Simulation summary

low-density a-InGaZnO<sub>4</sub> (ρ = 5.24 g/cm³), O atom (bonded to 2 In, 1 Ga and 1 Zn; 3.29 Å from the defect) at an O vacancy holding one H (charge +1; as H on metal; the missing O was bonded to 1 In, 1 Ga and 1 Zn; nearest metals Zn at 1.9 Å, In at 2.2 Å, Zn at 2.7 Å, Ga at 2.9 Å and In at 3.2 Å) by r²SCAN (remark: such values missed their lab check; a learned potential made the glass) => nuclear quadrupole coupling constant C_Q of ¹⁷O -2.72 MHz, EFG tensor asymmetry 0.59